Formula	Symmetry	Theory	Density of states within about 0.4 eV of the Fermi energy [states/eV per atom]
ScY2La3Te6	P-1	r²SCAN	0.666